{"formula": "As1 C1 Zr4(130) surface", "sg": "Cmc21", "xc": "r²SCAN", "E_surf [J/m^2]": 1.54}
{"formula": "CaAu", "sg": "Pnma", "case": "(210) surface", "xc": "r²SCAN", "E_surf [J/m^2]": 0.68}
{"formula": "lanthanum yttrium iridium nitride (LaY2IrN)", "sg": "Cmcm", "case": "(010) facet", "xc": "r²SCAN", "remark": "perhaps lowered by a distortion", "E_surf [J/m^2]": 1.38}
{"formula": "TiNi4As2", "sg": "P42/mnm", "case": "(221) surface", "xc": "r²SCAN", "E_surf [J/m^2]": 1.45}
{"formula": "As5 La3 O12(10-10) surface", "sg": "R3", "xc": "r²SCAN", "E_surf [J/m^2]": 0.55}
{"formula": "Mo9Zn7Al20 intermetallic", "sg": "C2/m", "case": "(10-1) facet", "xc": "r²SCAN", "E_surf [J/m^2]": 1.78}
{"formula": "PaOI3", "sg": "Pnma", "case": "(001) surface", "xc": "r2SCAN+rVV10", "E_surf [J/m^2]": 0.11}
{"formula": "indium titanium oxide (In2TiO5)", "sg": "Cmcm", "case": "(010) facet", "xc": "r²SCAN", "E_surf [J/m^2]": 1.09}
{"formula": "cesium scandium telluride (CsScTe4)", "sg": "P4/nbm", "case": "(112) facet", "xc": "r2SCAN+rVV10", "remark": "may be polar", "E_surf [J/m^2]": 0.40}
{"formula": "ordered Mg0.25Zn0.75Te(102) surface", "sg": "I-42m", "xc": "r²SCAN", "E_surf [J/m^2]": 0.33}
{"formula": "monoclinic Nd2O3(401) surface", "xc": "r2SCAN+U", "E_surf [J/m^2]": 0.92}
{"formula": "Al1 B1 Cu2 Li4 S10 Sn2(201) surface", "sg": "P2221", "xc": "r²SCAN", "E_surf [J/m^2]": 0.49}
{"formula": "Cu3 S2 Se2 V1(201) surface", "sg": "Cmm2", "xc": "r²SCAN", "remark": "may be polar", "E_surf [J/m^2]": 0.65}
{"formula": "Cu1 Hf3 In1 Pd2 Sn2(10-12) surface", "sg": "P3m1", "xc": "r²SCAN", "remark": "may be polar", "E_surf [J/m^2]": 1.77}
{"formula": "Na2BeSiSe4", "sg": "I-4", "case": "(100) surface", "xc": "r²SCAN", "E_surf [J/m^2]": 0.34}
{"formula": "tantalum tungsten carbide (TaW3C4)", "sg": "P-6m2", "case": "(30-31) facet", "xc": "r²SCAN", "E_surf [J/m^2]": 3.53}
{"formula": "ordered Mn2Ga0.5Al0.5C(10-10) surface", "sg": "P-6m2", "xc": "r²SCAN", "E_surf [J/m^2]": 1.58}
{"formula": "TaNbN2", "sg": "Imm2", "case": "(101) surface", "xc": "r²SCAN", "E_surf [J/m^2]": 2.95}
{"formula": "silver lead vanadium oxide (AgPb4V3O12)", "sg": "P63", "case": "(0001) facet", "xc": "r²SCAN", "E_surf [J/m^2]": 0.41}
{"formula": "sodium tungsten oxide (NaWO3)", "sg": "Pnma", "case": "(101) facet", "xc": "r²SCAN", "E_surf [J/m^2]": 1.21}
{"formula": "C1 Mo2 Si1(10-11) surface", "sg": "P63/mmc", "xc": "r²SCAN", "E_surf [J/m^2]": 1.59}
{"formula": "RhSn4 intermetallic", "sg": "I41/acd", "case": "(103) facet", "xc": "r²SCAN", "E_surf [J/m^2]": 0.72}
{"formula": "sodium yttrium selenide (NaY2Se3)", "sg": "P63/mmc", "case": "(0001) facet", "xc": "r²SCAN", "E_surf [J/m^2]": 0.45}
{"formula": "half-Heusler LuPtSb(110) surface", "xc": "r²SCAN", "E_surf [J/m^2]": 1.31}
{"formula": "AcSi", "sg": "Cmcm", "case": "(021) surface", "xc": "r2SCAN+rVV10", "E_surf [J/m^2]": 0.86}
{"formula": "cobalt beryllium silicide (Co3Be2Si)", "sg": "P-3m1", "case": "(10-10) facet, nonmagnetic calculation", "xc": "r²SCAN", "E_surf [J/m^2]": 3.31}
{"formula": "Mg11Zn4VS16", "sg": "I4/mmm", "case": "(301) surface", "xc": "r²SCAN", "E_surf [J/m^2]": 0.61}
{"formula": "cubic Cu2Se(331) surface", "xc": "r²SCAN", "E_surf [J/m^2]": 0.04}
{"formula": "copper sulfide (Cu2S)", "sg": "Cmcm", "case": "(021) facet", "xc": "r²SCAN", "E_surf [J/m^2]": 0.31}
{"formula": "tantalum carbide (Ta8C5)", "sg": "P63mc", "case": "(10-10) facet", "xc": "r²SCAN", "E_surf [J/m^2]": 2.71}
{"formula": "silver tantalum sulfide (Ag3TaS4)", "sg": "P-43m", "case": "(110) facet", "xc": "r²SCAN", "E_surf [J/m^2]": 0.43}
{"formula": "Ti2Fe3Zn intermetallic", "sg": "P-3m1", "case": "(11-21) facet", "xc": "r²SCAN", "E_surf [J/m^2]": 2.08}